Compound & Symmetry & System & Functional & Remark & me* [m_e] \\
\hline
SrSnZr2O6 & R3 & at 4 GPa & PBEsol & - & 0.75 \\
PN9 & R-3 & - & r2SCAN+rVV10 & - & 1.82 \\
monoclinic La2YIn3S6 & C2/m & +0.75% (010) biaxial strain & r2SCAN & - & 0.89 \\
orthorhombic C2Cl4N3P & Cmcm & uniaxial [001] strain of -1% & HSE06+D3 & doubtful & 4.30 \\
tetragonal Mg2CdHgTe4 & I-4 & +3% (001) biaxial strain & GLLB-SC & - & 0.16 \\
α-Zn2V2O7 & - & - & PBEsol & doubtful & 2.53 \\
monoclinic CdSiO3 & P21/c & - & AM05 & - & 0.38 \\
tetragonal LuAgS2 & I41md & at 1.5 GPa & PBEsol & - & 0.24 \\
rhombohedral Pb3Cd2S3Te2 & R3m & uniaxial [1-100] strain of +1.5% & PBEsol & - & 0.22 \\
Sc2MoO6 & I-42m & - & r2SCAN & - & 2.55 \\
LiIn5S4Se4 & P-42m & - & PBEsol & - & 0.14 \\
monoclinic C3H5AuClN & P21/m & at 8 GPa & HSE06+D3 & - & 1.45 \\